[B3LYP-D4/C-PCM with no outer waters] aqueous [Co(C5H7O2)(H2O)4]²⁺ ion, octahedral, quintet, ligand bound by 2 carbonyl O; ligand, in any protonation state: acetylacetonate (remark: a ligand is largely a radical, so the oxidation state is only formal): bond length from Co to the ligand's carbonyl O = 2.071 Å, shortest Co–Ow bond distance = 2.103 Å, length of the longest cobalt–water bond = 2.122 Å